We ran r2SCAN on the point defect Rh_Mg in akimotoite (MgO3Si) in R-3 (on 1 of 14 sublattice sites) (remark: doubtful: differences from other cells or methods may come from unequal k-meshes, smearings or other settings) and found that its max. atomic spin moment m_s is 0.777 μ_B. When LuPd2Si2 in I4/mmm is calculated with PBEsol, the near-Fermi-level density of states (DOS, window half-width ≈ 0.4 eV) is 0.489 states/eV per atom. When InSb3S6 in Cmc21 is calculated with r2SCAN (remark: doubtful: it includes the strain energy of another functional's geometry), the E_f is -0.33 eV per atom. When P substituting for N (site 3 of 3) in Ti2Nb2CN3 in P4mm (1 in 12) is calculated with r2SCAN, the unit-cell parameter a is 3.122 Å, the lattice parameter c is 8.782 Å, the average nearest-neighbor distance at the 6-coordinate dopant site is 2.371 Å and the atomic volume change ΔΩ/Ω_0 is 3.919 %. We ran PBEsol+D3 on AsCa2NZn(100) in P21/m (thickness t = 6.3 Å) and found that its ionisation energy is 2.01 eV. We ran r²SCAN+rVV10 on Mn3P(001) in Cmcm (thickness t = 3.4 Å) (remark: not the ground state; doubtful: it includes the strain energy of another functional's geometry) and found that its surface energy γ is 1.48 J/m². We ran PBEsol on AuBaSbSe3 in P21/m and found that its cell volume per atom is 26.5 Å3/atom. We ran OFR2 on the point defect Bi_Si in α-FeSi2 (on 1 of 16 sublattice sites) and found that its near-Fermi-level density of states (DOS, window half-width ≈ 0.4 eV) is 0.337 states/eV per atom, its spin polarization around the Fermi energy is 34.99 %, its M_tot per cell is 2.683 μ_B and its max. atomic spin moment m_s is 0.748 μ_B. We ran optB88-vdW on Nb2Ru2Al in C2/m and found that its near-Fermi-level density of states (DOS, window half-width ≈ 0.4 eV) is 0.855 states/eV per atom. We ran HSE06 on Mo2Nb3W3 in Immm (remark: doubtful: it includes the strain energy of another functional's geometry) and found that its E_f is -0.09 eV per atom. When Br2CdFTl in P21/m is calculated with r²SCAN+rVV10, the average electron effective mass is 0.54 mₑ. We ran HSE06 on a slab model of the (100) surface of CdPb4Te5 (~8 Å thick ({322} of the parent cubic lattice), outermost Te replaced by Se) and found that its electron affinity (EA) is 3.96 eV. When the point defect Cd_In in InOSr3 in Pm-3m (on 1 of 8 sublattice sites) is calculated with r2SCAN, the unit-cell parameter a is 5.204 Å, the average nearest-neighbor distance at the 12-coordinate dopant site is 3.713 Å and the atomic volume change ΔΩ/Ω_0 is 0.043 %. We ran r2SCAN on Na substituting for Lu in zircon-type LuVO4 in I41/amd (1 in 6) and found that its energy of substitution is 10.60 eV. When Al2InSb3 in Cc is calculated with r2SCAN, the unit-cell parameter a is 7.709 Å, the lattice parameter b is 13.37 Å and the lattice parameter c is 7.699 Å. When Ti3TaC2 in R-3m is calculated with MN15-L, the near-Fermi-level density of states (DOS, window half-width ≈ 0.4 eV) is 0.617 states/eV per atom. We ran HISS on AgSSrTe2Y in Cmcm and found that its computed band gap E_g is 1.92 eV. We ran r2SCAN on the point defect Br_F (6-fold site) in F5PdRb2 in P4/mmm (on 1 of 20 sublattice sites) and found that its near-Fermi-level density of states (DOS, window half-width ≈ 0.4 eV) is 0.057 states/eV per atom. When In2SnS in I-42d is calculated with WC, the computed energy separation between the highest filled and lowest empty states is 0.000 eV. We ran PBEsol on a neutral O vacancy (4-fold site) in Bi2InFeO6 in R3 (30-atom cell) and found that its M_tot per cell is 15 μ_B and its max. atomic spin moment m_s is 3.918 μ_B. When Ru substituting for Ti in Ti2C in I41/amd (1 in 16) is calculated with HSE06 (remark: doubtful: it includes the strain energy of another functional's geometry), the energy of substitution is 1.64 eV. We ran PBEsol on ordered Mg0.25Hg0.75Te(11-20) in R3m (thickness t = 9.2 Å) and found that its ionisation energy is 5.11 eV. When a neutral C vacancy (3-fold site) in CaC4O4 in I41/amd (36-atom cell, from the pure elements) is calculated with vdW-DF (remark: doubtful: it includes the strain energy of another functional's geometry), the defect formation energy is 0.86 eV. When the point defect Sb_Se in CaO3Se in P21/c (on 1 of 8 sublattice sites) is calculated with HISS, the computed maximum bandgap in the neighbourhood of the Fermi energy is 3.504 eV, the computed energy separation between the highest filled and lowest empty states is 2.272 eV, the M_tot per cell is 1 μ_B and the max. atomic spin moment m_s is 0.165 μ_B.